DFT results

inverse spinel NiFe2O4 (No. 74), transition: Curie by r2SCAN+U fit to orders, Monte Carlo → T_C from J_ij fitted to energies of spin configurations 714 K [measured: NiFe2O4 (spinel, Fd-3m): Curie temperature 858 K (inverse spinel)]
PaV3O6 (R3), transition: Curie by r2SCAN fit to orders, Monte Carlo → T_C from J_ij fitted to energies of spin configurations 339 K
NiMnF6 (No. 148), transition: Curie by r2SCAN+U fit to orders, Monte Carlo → T_C from J_ij fitted to energies of spin configurations 45 K [measured: Curie temperature 39 K (ordered VF3 type)]